- a free-standing (010) film of 4 cation layers cut from polar orthorhombic (Pca21) HfO2, polar axis c, with 2 × (O replaced by 2 F) on each face per 26 Å² cell: HSE06 on r²SCAN+rVV10 geometries (remark: not checked against measurements; it may have no barrier to the lower form; only metastable; the k-mesh can miss a band edge) electron affinity χ referenced to the bulk CBM on the side with the higher vacuum level 4.85 eV, electron affinity χ of the lower-E_vac face, referenced to the bulk conduction band minimum 2.39 eV
- unsupported 5-cation-layer Hf0.5Zr0.5O2 (-111) slab cleaved from the monoclinic P21/c phase, Hf and Zr ordered on alternate planes, bare slab with its in-plane cell relaxed, areas taken before relaxation: r²SCAN+rVV10 (remark: not checked against measurements; the k-mesh can miss a band edge) electron affinity from the bulk CBM, averaged over both surfaces 2.94 eV
- unsupported 2-cation-layer ZrO2 (-111) slab cleaved from the monoclinic P21/c phase, F substituted for O at 2 F per O, 4 O replaced per 44 Å² on each face: r²SCAN+rVV10 (remark: not checked against measurements; it may have no barrier to the lower form; only metastable; the k-mesh can miss a band edge) electron affinity χ referenced to the bulk CBM on the side with the higher vacuum level 5.63 eV, electron affinity χ of the lower-E_vac face, referenced to the bulk conduction band minimum 5.57 eV